Calculated properties

According to PET-OMat-S (machine-learned potential), a (111)-oriented surface of fluorite-type CoSi2 (15.3 Å thick) has a surface energy of 1.3 J/m2.
According to PBE, the (100) surface of VMoPt4 (space group C2/m) (8.4 Å film) has a mean nearest-neighbour (NN) spacing of 2.696 Å, a slab thickness between the outermost nuclei of 6.808 Å and a smallest interatomic separation of 2.683 Å.
According to LDA, the (10-10) surface of wurtzite MgTe (space group P63mc) (8.0 Å film) (remark: doubtful: it includes the strain energy of another functional's geometry) has a surface energy of 0.4 J/m2.
According to PBEsol, a (110)-oriented surface of Cs2GeF6 (space group Fm-3m) (6.5 Å thick) has a conduction band minimum below the vacuum level of 1.8 eV.
At the r²SCAN level, a (100)-oriented surface of Nb2CN (space group Imm2) (4.5 Å thick) shows a surface energy of 2.9 J/m2.
At the HSE06 level, a (100)-oriented surface of Li2ScInO4 (space group I-4m2) (8.5 Å thick) shows a conduction band minimum below the vacuum level of 2.1 eV.
At the mBJ level, Au substituting for Cd (AuCd) in CdCr2Se4 (space group I4_1/amd) (substitution level 1/4) (remark: doubtful: the moment doesn't fit the electron count, so bands are partly filled on this k-mesh) shows a net μ_spin per cell of 23.18 μ_B and a maximum spin magnetic moment on a single atom of 2.871 μ_B.
At the PBEsol level, a (0001)-oriented surface of PtAu2Cu9 (space group P-3m1) (19.2 Å thick) shows a surface energy of 1.5 J/m2.